Formula & Case & Method & Remark & Result \\
\hline
low-density amorphous structure of InGaZnO4 at 4.75 grams per cubic centimetre & O atom (bonded to 1 In, 1 Ga and 2 Zn at 1.91 to 2.14 Å), sample 2, generated by quenching, no defect introduced & r2SCAN meta-GGA & such values missed their lab check; a learned potential made the glass; the sign means little, as η is near 1 & quadrupole coupling C_Q of ¹⁷O -1.35 MHz; field-gradient asymmetry η 0.97 \\
amorphous oxide of In and Ga in the atomic ratio 1:2 & O atom (bonded to 1 In and 2 Ga; to 2 In and 2 Ga without the defect; 3.11 Å from the defect) at an O vacancy (charge +2; the missing O was bonded to 4 In; nearest metals In at 2.0 Å, In at 2.2 Å, In at 2.5 Å, Ga at 3.2 Å and In at 3.5 Å) & LAK on r2SCAN geometries & such values missed their lab check; a learned potential made the glass; includes a lasting rearrangement of the glass & quadrupole coupling C_Q of ¹⁷O 3.40 MHz \\